Calculated properties

- In6AlAs6P (space group R3m): PBEsol (remark: without LO-TO splitting) maximum zone-center phonon frequency (no LO-TO splitting) 417 cm⁻¹
- tetraarsenic triselenide (space group R-3m), pressure: 1.5 GPa: MACE-MPA-0+D3(BJ) (machine-learned potential) (remark: without LO-TO splitting) maximum zone-center phonon frequency (no LO-TO splitting) 248 cm⁻¹